Calculated properties

With r2SCAN+rVV10, we obtain for Ga3FeO6 in R3 (remark: doubtful: it includes the strain energy of another functional's geometry) a mixing enthalpy with respect to R-3c Fe2O3 and R-3c Ga2O3 of -73.90 meV per atom.
With PBE, we obtain for LiNbO3-type GaFeO3 (remark: not the ground state; doubtful: it includes the strain energy of another functional's geometry) a mixing enthalpy with respect to R-3c Fe2O3 and R-3c Ga2O3 of 11.28 meV per atom.
With r2SCAN+rVV10, we obtain for GaFe3O6 in R3 (remark: doubtful: it includes the strain energy of another functional's geometry) a mixing enthalpy with respect to R-3c Fe2O3 and R-3c Ga2O3 of -76.81 meV per atom.